First-principles data

formula; case; method; remark; isotropic ¹¹⁵In hyperfine coupling [MHz]; principal ¹¹⁵In hyperfine value (smallest in size) [MHz]; principal ¹¹⁵In hyperfine value (middle in size) [MHz]; principal ¹¹⁵In hyperfine value (largest in size) [MHz]
amorphous form of InGaZnO4; "In atom (neighbours O at 2.12, 2.12, 2.13, 2.14 and 2.22 Å; nearest metal Zn at 3.12 Å; 5.06 Å from the defect) at an O vacancy with one H 4.1 Å away (charge 0; as H on metal; the missing O was bonded to 2 In, 1 Ga and 1 Zn; the metals nearest to the vacant site are In at 1.9 Å, In at 2.1 Å, Zn at 2.2 Å, Ga at 3.3 Å and Ga at 3.4 Å)"; HSE06 on r2SCAN geometries; "not checked against measurements; a learned potential made the glass; it may ionize in a larger cell; this method's Ga and In couplings were 30 to 70% too small in two measured radicals; the isotropic part lacks core polarization; this form is never the stable one in HSE06"; 96.0; 95.0; 96.0; 97.0